Computed values

AlGaMgS$_4$ in I-4, absolute temperature 600 K by r²SCAN -> median mean free path of heat carriers 43 nm, median heat-carrier speed 3.1 km/s, τ$_{median}$ of heat-conducting phonons 13 ps
SnEuF$_7$ in P2$_1$, absolute temperature 300 K by r²SCAN -> median mean free path of heat carriers 1.2 nm, median heat-carrier speed 1.8 km/s, τ$_{median}$ of heat-conducting phonons 0.74 ps